1. Zn$_3$Ag$_4$ in I4/mmm, (100) surface, 4.6 Å thick film: hybrid DFT (HSE06) calculated energy band gap 0.00 eV
2. Ni$_2$CaSiAs in I4mm, (100) surface, 7.9 Å thick film: r²SCAN-L (remark: doubtful: it includes the strain energy of another functional's geometry) surface energy γ 1.20 J/m2